Simulation summary

When Ir(hfac)(CO)2 adsorbed on Ir(111) precovered with 7.4 Si per nm² (1.61 nm² cell, hfac: hexafluoroacetylacetonate) is calculated with r2SCAN+rVV10//rev-vdW-DF2 (remark: the same calculation in rev-vdW-DF2 missed its lab check on clean surfaces; the surface itself rearranges), the binding energy to the surface (negative if bound) is -4.37 eV and the change in adsorption energy relative to the clean surface (positive = weaker binding) is -0.76 eV. We ran r2SCAN+rVV10 on an isolated Ni adatom on Mg(0001) (remark: this method missed its lab check on barriers; the adatom is metastable, as it's lower once it enters or rearranges the surface) and found that its lowest hopping diffusion barrier is 0.078 eV. When the C_Si-Al_Si complex in 4H-silicon carbide (4H polytype, charge 0, spin 1/2, on the quasi-cubic site of Si and the quasi-cubic site of Si, about C1 symmetry, nucleus: Al with 4 C at 1.95 to 2.16 Å, part of the defect, 2.16 Å from the atom with the most spin) is calculated with r2SCAN on HSE06 geometries (remark: the isotropic part lacks core polarization), the a_iso(²⁷Al) is -27.8 MHz and the ²⁷Al anisotropic hyperfine constant b (A∥ = a + 2b) is 8.69 MHz. When HF-promoted aqueous Si–Br hydrolysis in Si(SiH3)3–Br (a model cluster for Si after halogen etching) (3 further explicit waters, etchant at 1 mol/L, associative path) is calculated with ωB97M-V/SMD//B3LYP-D4 (remark: this method missed its lab check; no saddle was found, so a constrained structure stands in for it), the relative electronic energy of TS1 (Si–O bond forming, separated reactants = 0) is -30.3 kJ/mol.